amorphous Si2N2O surface with 1.7 NH2/nm², 3.4 OH/nm² and 3.4 NH/nm², etch step (*N)(*O)2Si(NH2) + HF(g) + NH3(g) → (*N)(*O)SiF(NH2) + *OH + NH3(g) (HF breaking the Si-O back bond, with NH3 as the proton's relay), Si site, starting coordination 2 O (1.63, 1.64 Å) + 2 N (1.71, 1.72 Å), rupture of the 1.63 Å bond, lateral cell area 1.18 nm²; HSE06-D3(BJ)//r2SCAN+rVV10 (remark: one patch of a glass that a learned potential made; one site of one small amorphous model; the surface is metastable, as it has a lower form); calculated electronic gap of the starting thin slab model, counting surface states 5.19 eV; HOMO level of the slab before the etch step (E_vac = 0) -6.25 eV; lowest unoccupied level of the slab relative to the vacuum level before reaction -1.06 eV
W5Si3 (space group I4/mcm), structure type W5Si3, tensile axis ∥ [110], other σij = 0; GGA-PBEsol (remark: past the first instability in r2SCAN); tensile Cauchy stress σ at a strain of 12.5% 27.0 GPa; tensile Cauchy stress σ at a strain of 15% 27.7 GPa; tensile Cauchy stress σ at a strain of 17.5% 27.6 GPa; tensile Cauchy stress σ at a strain of 20% 26.8 GPa
uncovered Au(111) surface, reaction H2 → H* + H* (dissociative adsorption), surface supercell of 1.16 nm²; RPBE//r2SCAN+rVV10 (remark: r2SCAN+rVV10 missed its lab check on barriers); activation barrier from the adsorbed state 1.18 eV; ETS relative to separated reactants 1.22 eV; activation energy of the reverse reaction 0.58 eV; overall kinetic barrier (largest cumulative energy climb between any state and a later one) 1.22 eV
γ-InSe (R3m) with Cl on 3.12% of the Se sites (5.3×10²⁰ cm⁻³), bulk layered crystal, periodic array of neutral dopants, site beside 3 In (in its layer's upper half, along z), at the undoped r2SCAN+rVV10 lattice, no spin-orbit coupling; TASK on r2SCAN+rVV10 geometries (remark: the same calculation in HSE06 missed its lab check; the sampled k-points may miss some valleys); increase in the absorption threshold energy on adding the same number of electrons to the undoped host in jellium 0.813 eV; m*e,opt of the undoped host at matched carrier density with jellium compensation 0.392 m0; unscreened plasma frequency of the undoped host with the same number of electrons in a jellium background 1.37 eV
a-In–Ga–Zn–O with cation ratio In:Ga:Zn = 3:1:1, Zn atom (bonded to 5 O; 2.06 Å from the defect) at an O vacancy with one H 4.0 Å away (charge -1; as H on metal; the missing O was bonded to 2 In and 2 Zn; the metals nearest to the vacant site are Ga at 1.6 Å, In at 1.6 Å, Zn at 2.1 Å, Ga at 3.2 Å and Zn at 3.4 Å); LAK on r2SCAN geometries (remark: such values missed their lab check; a learned potential made the glass; it may ionize in a larger cell; metals trap two of the electrons, and in HSE06 such forms are almost never as stable as charge +1); nuclear quadrupole coupling constant C_Q of ⁶⁷Zn -36.0 MHz
bixbyite In2O3, defect pair of Mo incorporated on the In sublattice and an In monovacancy, 6-fold O-coordinated In site (mean distance 2.19 Å) and 6-fold O-coordinated In site (mean distance 2.19 Å), total magnetic moment 0 μB for q = +2 and 1 μB for q = +1, metastable configuration for q = +1; HISS (remark: one charge is never the lowest (negative U); the host also self-traps holes; such values missed their lab check); vertical transition energy for radiative hole capture, initial charge state +1 1.07 eV; vertical hole photoionization energy of the defect in charge state +2 3.53 eV
monoclinic Ga2O3, Mn incorporated on the Ga sublattice, Ga(oct) site, charge-neutral, spin S = 4/2, N_def = 1×10²⁶ m⁻³; r2SCAN + T-matrix and Boltzmann transport (remark: this method missed its lab check; leaves out scattering by the defect's spin or reorientation); ⟨τph-def⁻¹⟩ at 1.5 THz (IFC perturbation only) 3.4 ns⁻¹; ⟨τph-def⁻¹⟩ at 2 THz (IFC perturbation only) 14 ns⁻¹; ⟨τph-def⁻¹⟩ at 3 THz (IFC perturbation only) 29 ns⁻¹; ⟨τph-def⁻¹⟩ at 4 THz (IFC perturbation only) 21 ns⁻¹; ⟨τph-def⁻¹⟩ at 6 THz (IFC perturbation only) 17 ns⁻¹
atomic N on the ferromagnetic Ni(111) surface, 2.1 N atoms per nm², energetically preferred site; rev-vdW-DF2; N vib. freq. (fixed host, min. of 3 modes) 508 cm⁻¹; median of the three nitrogen vibration frequencies in the rigid-lattice approximation 510 cm⁻¹; frequency ν of the stiffest of the three localized N modes with the host held fixed 562 cm⁻¹
c-Si, defect pair of a substitutional As impurity and a substitutional Pt impurity, net spin moment: 1 μB for charge 0, 2 μB for charge -1; HISS (remark: the spin is unsure; such values missed their lab check); relaxation energy in charge state 0, from the equilibrium geometry of charge state -1 0.14 eV; electron–phonon coupling strength (Huang–Rhys factor) in charge state 0, from the geometry of charge state -1 6.4; energy of the effective phonon mode at charge 0, 1D configuration coordinate for the 0/-1 transition 22 meV; relaxation energy in charge state -1, from the equilibrium geometry of charge state 0 0.13 eV; electron–phonon coupling strength (Huang–Rhys factor) in charge state -1, from the geometry of charge state 0 6.2; energy of the effective phonon mode at charge -1, 1D configuration coordinate for the 0/-1 transition 22 meV
amorphous HfO2 on amorphous SiO2, Si atom (bonded to 1 H at 1.47 Å and 3 O at 1.60 to 1.64 Å; bonded to the added H; 1.3 Å into the amorphous SiO2 from the interface) at an O vacancy with added 2 H (charge 0; 0.6 Å into the amorphous HfO2 from the interface) in a stack; r2SCAN ΔSCF on HSE06 geometries (remark: atoms' shifts narrowly missed their lab check; one small model of the interface; includes a wider rearrangement of the stack; the frozen core made Si's shifts 12% too large in test molecules); Si 2p core-level shift relative to the same atom in the defect-free structure 0.08 eV
clean Si0.25Ge0.75(001)-2×1 slab, band of the bend of SiH bonded to two Ge and Si (2 modes per cell) at the reacting site after the step AsH3(g) → AsH2* + H* (at the two atoms of one dimer (bare Si and bare Si)), simulation cell of 2.5 nm²; rev-vdW-DF2 (remark: not checked against measurements; the product may have lower forms); infrared intensity I⊥ (per cell, field perpendicular to the surface plane) 0.5 km/mol
a-In–Ga–Zn–O with cation ratio In:Ga:Zn = 10:1:1, O atom (of a hydroxyl; neighbours Zn at 2.05 Å (which has 5 O), In at 2.26 Å (6 O), In at 2.27 Å (6 O); H at 0.968 Å; 0.97 Å from the defect) at interstitial H (charge +1; as a hydroxyl; nearest metals Zn at 2.5 Å, In at 2.7 Å, In at 2.8 Å, In at 2.8 Å and In at 3.4 Å); r²SCAN (remark: such values missed their lab check; a learned potential made the glass); NQCC C_Q for ¹⁷O -6.75 MHz; asymmetry parameter η of the electric field gradient tensor 0.23
a shorted capacitor of polar (Pca21) ZrO2 (001) between Mo(110) electrodes, 8 cation planes thick, bcc Mo strained to fit the film, abrupt single-domain model, polarization counted from cubic fluorite, with 1 O added for each outermost cation at its top interface, polarized toward the top interface; LDA on r2SCAN+rVV10 geometries (remark: the same calculation in HSE06 missed its lab check); electron barrier height for polarization directed away from the interface 1.12 eV; n-type Schottky barrier with polarisation pointing towards the interface 1.16 eV; hole Schottky barrier height with polarization pointing away from the interface 2.68 eV; hole SBH at the interface on the head side of the polarization vector 2.64 eV
gaseous CHFCl2, name: dichlorofluoromethane; G0W0@ωB97X-D3(BJ)//ωB97X-D3(BJ) (remark: not checked against measurements); binding energy of the occupied level numbered 8 from the HOMO, degenerate sets counted once 22.4 eV; binding energy of the occupied level numbered 9 from the HOMO, degenerate sets counted once 25.9 eV; binding energy of the occupied level numbered 10 from the HOMO, degenerate sets counted once 28.4 eV; binding energy of the occupied level numbered 11 from the HOMO, degenerate sets counted once 39.2 eV
F2 on clean GaN(10-10), coverage 1.01 per nm², reacted: split into 2 × F (on Ga), 1 F-F bond opened; RPBE-D3//r2SCAN+rVV10 (remark: not checked against measurements); adsorption energy with surface reaction, referenced to the gas-phase molecule (exothermic negative) -5.09 eV
dissociation of [Sr(C2H4NO2)(H2O)7]⁺ into [Sr(C2H4NO2)(OH)(H2O)6] and H⁺ in aqueous solution, ligand, in any protonation state: glycinate; PBE0-D3(BJ)/SMD//B3LYP-D4 with 12 explicit outer waters (remark: the same calculation in ωB97M-V/SMD missed its lab check; the method's mean absolute error on like measurements is 2.2 log units); pKa value at 25 °C 6.5
rutile SnO2 (space group P42/mnm), Tc on Sn's site, net spin 1 μB at charge +2 and 2 μB at charge +1; HSE (remark: such barriers missed their lab check, and real ones can be far lower); ΔEb for electron capture, q = +2 (classical, from potential energy curves along the configuration coordinate) 0.52 eV; electron capture barrier from Marcus theory (initial charge state +2) 0.49 eV; classical h⁺ capture barrier (CCD curve crossing, q_initial = +1) 0.00 eV; Marcus activation energy for hole capture by the defect in charge state +1 0.00 eV
substitutional antimony on an ruthenium site in a-Ru50Ti50, sample mean, one value per site; PBEsol on r2SCAN geometries (remark: not checked against measurements; a learned potential made the glass); ΔE_sub, reference: bulk Sb, bulk Ru -0.01 eV
non-crystalline SiO2 layer over a non-crystalline InGaZnO4 underlayer, O atom (bonded to 1 N at 1.47 Å, 1 Ga at 1.93 Å and 1 In at 2.25 Å; bonded to the added N; 1.6 Å into the amorphous InGaZnO4 from the interface) at an O vacancy with added N (charge +1; 0.3 Å into the amorphous InGaZnO4 from the interface) in a stack; r2SCAN ΔSCF on HSE06 geometries (remark: atoms' shifts narrowly missed their lab check; one small model of the interface; includes a wider rearrangement of the stack); O 1s core-level shift relative to the same atom in the defect-free structure 1.77 eV
the gas-phase oxidative addition Ru(CO)4 + GeH4 → RuH(GeH3)(CO)4; PW6B95-D3(BJ)//ωB97X-D3(BJ) (remark: the same calculation in ωB97M-V missed its lab check on transition metals' reaction enthalpies); heat of reaction ΔH at 298 K -134.7 kJ mol⁻¹
hydroxylated wurtzite ZnO(0001) surface with 5.6 OH per nm² in bridge sites, O atom (bonded to H and C, and to Zn of the surface; donating an H bond to O) of intact adsorbed HCOOH, surface concentration Γ = 0.92 nm⁻²; r2SCAN ΔSCF on r2SCAN+rVV10 geometries (remark: the slab has an unscreened polarization field; at best metastable, as a reacted form is lower; a bond of the surface opens); final-state contribution to the O 1s core-level shift relative to the substrate peak 1.28 eV
W (space group Im-3m), (2 1 1) surface plane, assuming the surface does not reconstruct; RPBE on rescaled PBEsol geometries (remark: not checked against measurements); work function φ 4.19 eV [measured: work function = 4.5 eV ((211) face, photoelectric)]
cubic BAs (space group F-43m), As on B's site next to As on B's site, in its lowest form at each charge; r²SCAN (remark: not checked against measurements); V_rel (q = +1, EF = VBM) 34.6 Å^3; Ω_rel for q = +1 with EF at the conduction-band minimum 33.5 Å^3; minimum dE_f/dε over defect orientations for biaxial tensile strain in the (001) plane, q = +1, EF at the VBM -523 meV/%; max. slope of formation energy vs. (001) biaxial tensile strain across orientational variants of the defect, q = +1, EF = VBM -358 meV/%; rate of change of the formation energy with uniaxial-stress tensile strain along [110], q = +1, Fermi energy at the valence band edge, lowest value over orientations -257 meV/%; max ∂E_form/∂ε for [110] uniaxial stress, tension positive, maximum taken over orientations, charge state q = +1, εF = VBM -118 meV/%
Ru(0001) (clean), band of the in-plane vibration of H bonded to three Ru (the higher in wavenumber of 2 such; one mode per cell) at the reacting site after the step OMe* → H2C=O* + H* (earlier: OMe is adsorbed alone), simulation cell of 1.0 nm²; r2SCAN+rVV10 (remark: such values missed their lab check in r2SCAN+rVV10; the product may have lower forms); wave number (harmonic) 861 cm⁻¹; harmonic frequency with H replaced by D 610 cm⁻¹
GaAs(110) (clean surface), surface As atom (bonded to H and 3 Ga; 0.6 Å below the adsorbate-free surface's top heavy atom) beside the adsorbed product of the step N2H4 → NHNH2* + H* (N2H4 dissociates at a bond to H), surface concentration Γ = 0.74 nm⁻²; PBEsol ΔSCF on r2SCAN+rVV10 geometries (remark: its lab check passed, but had no case like this; its calibration, in a metal, may not carry over; the product may have lower forms); As 3d5/2 binding energy (referenced to the vacuum level of the adsorbate-free surface, calibrated to one measured line) 46.20 eV
a-Si3N4 surface at coverages of 4.3 nm⁻² for NH2 and 4.3 nm⁻² for NH, etch step (*N)2SiF2 + HF(g) → (*N)SiF3 + *NH (HF breaking the Si-N back bond, with a neighbouring group of the surface as the proton's relay; once the site has reacted with 1 HF), Si site, starting coordination 2 F (1.59, 1.61 Å) + 2 N (1.73, 1.75 Å), rupture of the 1.73 Å bond, lateral cell area 1.16 nm²; RPBE//r2SCAN+rVV10 (remark: r2SCAN+rVV10 missed its lab check on barriers; its edge-sharing tetrahedra may be unusually reactive; one patch of a glass that a learned potential made; one site of one small amorphous model; the surface is metastable, as it has a lower form); TS energy relative to isolated reactants 1.84 eV; reverse barrier height 1.42 eV
RuAl(110) (clean surface), intact adsorbed phenol, surface concentration Γ = 1.00 nm⁻²; r2SCAN on r2SCAN+rVV10 geometries; work function with the adsorbate present 3.92 eV
MoO2(CH3)I* dissociation into MoO2I* and CH3* on Mo(111); RPBE//rev-vdW-DF2 (remark: the top lies below the separated reactants or products); transition-state energy relative to the adsorbed reactant -0.02 eV
α-cristobalite SiO2(101) surface with 4.9 single silanol groups per nm², C atom (in C5H14OSbSeSi; bonded to 3 H and Si; one of 3 alike) of the adsorbed product of the step O-Sb(OEt)2* + Se(SiMe3)2 → O-Sb(OEt)(Se(SiMe3))* + SiMe3(OEt) (earlier: Sb(OEt)3 binds at O-H and loses OEt as EtOH), surface concentration Γ = 0.61 nm⁻²; HSE06 ΔSCF on r2SCAN+rVV10 geometries (remark: its lab check passed, but had no case like this; the product may have lower forms; less sure, as electrons probably drifted into a level that the hole pulls down); C 1s binding energy (referenced to the vacuum level of the adsorbate-free surface, calibrated to one measured line) 289.83 eV
anatase TiO2, Ni incorporated on the Ti sublattice, charge +2, spin 1, about C2 symmetry, nucleus: Ti with 6 O at 1.87 to 2.37 Å, 2.37 Å from the atom with the most spin, mean of 2 alike; PBEsol on HSE06 geometries (remark: a lower, rearranged state exists); Voronoi spin population of the atom -0.008 electrons
isolated Ti adatom on Ir(100); transition-state theory on r2SCAN+rVV10 (remark: this method missed its lab check on barriers; the prefactor is assumed, and may be tenfold off); rate per path of the adatom exchange mechanism with a surface-layer atom at 25 °C 2.7e-15 s⁻¹; rate per path of the adatom exchange mechanism with a surface-layer atom at 100 °C 7.6e-10 s⁻¹; rate per path of the adatom exchange mechanism with a surface-layer atom at 250 °C 0.0012 s⁻¹; rate per path of the adatom exchange mechanism with a surface-layer atom at 400 °C 3.3 s⁻¹
otherwise H-covered Ge(001)-2×1, strained by +1.5% in its plane, reaction B2H6(g) → BH3* + BH3(g) (dissociative adsorption) at the two atoms of one dimer (bare Ge and bare Ge), 2.64 nm² cell; HSE06-D3(BJ)//r2SCAN+rVV10 (remark: r2SCAN+rVV10 missed its lab check on barriers; a lower path may exist; no saddle was found); activation barrier from the adsorbed state 1.41 eV; overall energy barrier including desorption (largest rise from any state to a later one) 1.41 eV